Simulation summary

According to RPBE, diffusion of the pair of substitutional S and a vacancy on Ir sites along the Σ3 (112)[1-10] symmetric tilt grain boundary in CsCl-type IrAl (remark: not checked against measurements) has an energy of the defect at the boundary minus that of the same defect in bulk IrAl of -0.87 eV.